| Crystal | Space group | System | Functional | Remark | Formation energy [eV] |
|---|---|---|---|---|---|
| Sn4S4Se3Te | P3m1 | neutral Sn-on-S antisite (site 3 of 4), 36-atom cell, from the pure elements | PET-OMAD-S (machine-learned potential) | doubtful: it includes the strain energy of another functional's geometry | 1.3 |
| MgZn₂S₃ | P3m1 | V_Zn⁰ defect (site 2 of 2), relative to the pure elements, supercell of 24 atoms | PBEsol+D3(BJ) | doubtful: it includes the strain energy of another functional's geometry | 4.5 |
| LaGaSc₂O₆ | R3 | Hᵢ⁰ defect, relative to the pure elements, supercell of 40 atoms | SevenNet-l3i5+D3(BJ) (machine-learned potential) | - | 1.0 |
| Ti₃WAl₈ | Amm2 | Al_Ti⁰ defect (site 3 of 3), relative to the pure elements, supercell of 36 atoms | LDA | doubtful: it includes the strain energy of another functional's geometry | 1.5 |
| Y₃InN₄ | R-3m | V_In⁰ defect, biaxial ε∥ = +1.2% in (0001) ({111} in cubic indices), 32 atoms/cell, μi from the pure elements | PET-OMat-S (machine-learned potential) | - | 4.7 |
| TaWN2 | Imm2 | neutral Ta vacancy, 32-atom cell, from the pure elements | GGA-PBE | - | 0.3 |
| marcasite-type ruthenium diantimonide | Pnnm | Ruᵢ⁰ defect, 24-site supercell, μ_Sb at the Sb-rich limit | GGA-PBE | - | 2.7 |
| MnBi₂Se₂Te₂ | P1 | Mn_Bi⁰ defect (site 2 of 2), relative to the pure elements, supercell of 28 atoms | rVV10 | - | 0.6 |
| GeBiSb₃Te₇ | P3m1 | Sb_Te⁰ defect (site 4 of 7), relative to the pure elements, supercell of 36 atoms | LDA | - | 0.8 |
| NbVO₄ | I4₁md | v_Nb⁰ defect, relative to the pure elements, supercell of 36 atoms | GGA-PBEsol | doubtful | 4.4 |
| TaW2MoSi8 | P2/m | neutral B interstitial, 24-atom cell, from the pure elements | r²SCAN | - | 1.5 |
| ordered Ga₀.₅Al₀.₅P | R3m | Ga_Al⁰ defect, relative to the pure elements, supercell of 28 atoms | rSCAN | doubtful: it includes the strain energy of another functional's geometry | 0.2 |
| K₃Ta₂NbO₉ | P4/mmm | V_O⁰ defect (site 1 of 4), relative to the pure elements, supercell of 30 atoms | GGA-PBE | doubtful: it includes the strain energy of another functional's geometry | 6.2 |
| NaLaZr₂O₆ | Imm2 | La_Na⁰ defect, relative to the pure elements, supercell of 40 atoms | MACE-MPA-0 (machine-learned potential) | - | -1.7 |
| thortveitite-type indium disilicate | - | V_O⁰ defect (site 1 of 3), relative to the pure elements, supercell of 33 atoms | GGA-PBE | - | 4.7 |
| ordered Zr₀.₂₅Ti₀.₇₅N | Pm-3m | V_N⁰ defect (next to 6 Ti), relative to the pure elements, supercell of 32 atoms | PET-MAD-S 1.6 (machine-learned potential) | - | 2.6 |
| HfTiSi2O8 | I-4m2 | neutral Si vacancy (site 1 of 2), 36-atom cell, from the pure elements | vdW-DF-cx | doubtful: it includes the strain energy of another functional's geometry | 13.7 |
| Ge2Si | Pm | neutral Si vacancy (site 1 of 4), 24-atom cell, Si-rich | GGA-PBEsol | doubtful: it includes the strain energy of another functional's geometry | 2.1 |
| ordered AlP₀.₅As₀.₅ | P-4m2 | V_As⁰ defect, relative to the pure elements, supercell of 32 atoms | LDA | doubtful: it includes the strain energy of another functional's geometry | 4.0 |
| ScInO₃ | R32 | Sc_In⁰ defect, relative to the pure elements, supercell of 40 atoms | LDA | doubtful: it includes the strain energy of another functional's geometry | -5.3 |
| KAlMo₂O₈ (potassium aluminum molybdate) | P-3m1 | Moᵢ⁰ defect, relative to the pure elements, supercell of 36 atoms | AM05 | doubtful: it includes the strain energy of another functional's geometry | 4.7 |
| ZrNbO₄ | P-4m2 | Zr_Nb⁰ defect, relative to the pure elements, supercell of 24 atoms | GGA-PBE | doubtful: it includes the strain energy of another functional's geometry | -3.3 |
| Pb₃ZrTi₂O₉ | Pm | V_Pb⁰ defect (6-fold site), relative to the pure elements, supercell of 30 atoms | r²SCAN | doubtful: it includes the strain energy of another functional's geometry | 4.2 |
| WReO₆ | Cmmm | V_O⁰ defect (site 2 of 6), relative to the pure elements, supercell of 24 atoms | GGA-PBEsol | - | 4.1 |
| Si₂GeN₄ | P2₁/m | Oᵢ⁰ defect, relative to the pure elements, supercell of 28 atoms | GGA-PBEsol | - | 1.2 |
| CdZnTe2 | P3m1 | neutral Te vacancy (next to 1 Cd and 3 Zn), 36-atom cell, from the pure elements | GGA-PBEsol | - | 2.8 |
| HfNbS4 | P-3m1 | neutral Hf vacancy, 24-atom cell, from the pure elements | r2SCAN+D3(BJ) | - | 9.6 |
| Ti₂CN | R-3m | V_N⁰ defect, relative to the pure elements, supercell of 28 atoms | GGA-PBEsol | - | 2.7 |
| YGa4AlN6 | Cm | neutral Ga vacancy (site 2 of 2), 36-atom cell, from the pure elements | r2SCAN+rVV10 | doubtful: it includes the strain energy of another functional's geometry | 7.6 |
| ordered PbSe₀.₅Te₀.₅ | P-1 | Pb_Te⁰ defect (site 2 of 2), relative to the pure elements, supercell of 24 atoms | LDA | - | 1.9 |
| CoNiGeSi | Pmn2₁ | Si_Ni⁰ defect, relative to the pure elements, supercell of 32 atoms | GGA-PBEsol | - | 1.6 |
| ordered GaSe₀.₅S₀.₅ | P-6m2 | V_Ga⁰ defect (next to 1 Ga and 3 S), relative to the pure elements, supercell of 32 atoms | PET-OMat-S (machine-learned potential) | doubtful: it includes the strain energy of another functional's geometry | 2.8 |